Task: estimate the DFT-PBE result for ordered AlP0.25As0.75 [Pmm2] (remark: doubtful).
Answer: hole mass (harmonic mean over directions) 0.268 m_e

Task: estimate the DFT-PBEsol result for BaAg2Pb [R-3m] (under uniaxial strain of -2% in the [0001] direction).
Answer: calculated band gap 0.00 eV

Task: estimate the MACE-MPA-0 (machine-learned potential) result for CSi7 [Amm2].
Answer: volume 17.7 Å³/atom

Q: What does WC give for FeGa3 [P4_2/mnm]?
A: The calculated band gap is 0.43 eV.

Q: What does TPSS give for FePd [P63/mmc] (+2% biaxial strain in the (0001) plane)?
A: The calculated band gap is 0.00 eV.

Q: What does DFT (r2SCAN) give for cubic perovskite CsCdBr3 [Pm-3m] (in the CsGeBr3 lattice)?
A: The mean distance to the nearest neighbour is 3.008 Å and the mean distance from the Cd site to its 6 nearest neighbours is 2.778 Å.

Task: estimate the DFT (LDA) result for an atomically thin sheet of MoSeTe (remark: doubtful).
Answer: ionization energy 5.88 eV

Task: estimate the DFT-PBE result for HfNbV2S8 [P2/m].
Answer: calculated band gap 0.00 eV

Task: estimate the DFT-PBEsol result for MgBi2TiO6 [R-3] ((0001) in-plane biaxial strain of +1.5%, no out-of-plane cell relaxation).
Answer: mean distance to the nearest neighbour 2.073 Å and shortest distance from Bi to its first shell of neighbours 2.402 Å

Task: estimate the DFT-PBE result for ordered AlAs0.75Sb0.25 [Pmm2] ((100) plane strained biaxially by -1.6%).
Answer: volume 24.5 Å³/atom

Task: estimate the DFT-PBE result for Ba2HfO4 [I4/mmm] (at 4 GPa).
Answer: lattice constant a 4.149 Å, lattice constant c 13.45 Å, density 7.414 g/cm³, mean distance to the nearest neighbour 2.243 Å, longest distance from Ba to its first shell of neighbours 2.936 Å and change in volume -3.302 %

Q: What does SevenNet-0 (machine-learned potential) give for ordered TlCl0.5Br0.5 [P4/mmm]?
A: The shear modulus (Hill average) is 6.21 GPa, the Young's modulus (Hill average) is 16.72 GPa, the elastic constant C11 is 25.79 GPa, the elastic constant C12 is 17.69 GPa, the elastic constant C13 is 10.65 GPa and the elastic constant C33 is 33.91 GPa.

Task: estimate the HSE03 result for ordered Al0.5In1.5O3 [R3] ((0001) plane strained biaxially by +1.6%).
Answer: calculated band gap 2.70 eV

Q: What does r2SCAN+rVV10 give for K2BiPb3 [R-3m] (remark: doubtful: it includes the strain energy of another functional's geometry)?
A: The formation energy is -0.30 eV/atom.

Task: estimate the DFT-PBEsol result for IrPdGeSi [Pmn21].
Answer: formation energy -0.57 eV/atom

Q: What does r2SCAN+D3(BJ) give for BiSbSeTe2 [P1] (strained +2.25% in shear between [100] and [001])?
A: The energy relative to the unstrained cell is 1.256 meV/atom and the shear stress is 0.554 GPa.

Q: What does DFT-PBEsol give for GeSe [Fm-3m] (on the lattice of SnSe)?
A: The mean distance to the nearest neighbour is 2.971 Å and the mean distance from the Ge site to its 6 nearest neighbours is 2.971 Å.

Task: estimate the HSE06@PBE result for Pd3Nb2Se8 [Pbam] ((001) plane strained biaxially by +1%).
Answer: calculated band gap 1.11 eV

Task: estimate the DFT (LDA) result for ordered InP0.25As0.75 [Pmm2] (remark: without LO-TO splitting).
Answer: highest zone-center phonon frequency 311 cm-1

Q: What does SevenNet-0+D3(BJ) (machine-learned potential) give for Lu2GaAlO6 [Cm]?
A: The volume is 12.0 Å³/atom.

Q: What does DFT-PBEsol give for Na2PtC2 [P-3m1] (remark: doubtful: the gap is so narrow that the bands may be inverted)?
A: The mean electron effective mass is 0.14 m_e.

Q: What does GFN1-xTB (tight binding) give for W2MoReS8 [P-6m2] (strained +1.5% in shear between [1-100] and [0001]) (remark: doubtful: it relaxed to a cell whose proportions differ from the given one's by over 8%)?
A: The density of states within about 0.4 eV of the Fermi level is 0.207 states/eV per atom, the energy relative to the unstrained cell is 0.104 meV/atom and the shear stress is 0.128 GPa.

Q: What does HSE06+D3(BJ)-ATM give for K2AgLuCl6 [Fm-3m] (at 4 GPa)?
A: The calculated smallest direct gap is 5.631 eV.

Task: estimate the DFT-PBE result for Sr2RuTiO6 [P4/mmm] ((001) plane strained biaxially by +0.8%) (remark: doubtful).
Answer: largest spin moment on one atom 0.490 μB